{"compound": "TaN", "space_group": "P6̄m2", "system": "rhodium substitutional on tantalum (Rh(Ta))", "method": "RPBE on r2SCAN geometries", "remark": "not checked against measurements", "solution energy of Rh relative to bulk Rh and bulk Ta [eV]": 3.35}
{"compound": "hydroxylated monoclinic HfO2(-111), with 2.3 terminal OH and 2.3 bridging OH per nm²", "system": "adsorbed product of the step O-W(NtBu)2(NMe2)* + H2O → O-W(NtBu)2(OH)* + HNMe2 (earlier: W(NtBu)2(NMe2)2 binds at O-H and loses NMe2 as HNMe2), coverage 0.76 per nm²", "method": "r2SCAN on r2SCAN+rVV10 geometries", "remark": "the product may have lower forms", "adsorption-induced vacuum level shift ΔE_vac (relative to the surface without adsorbate) [eV]": -0.90}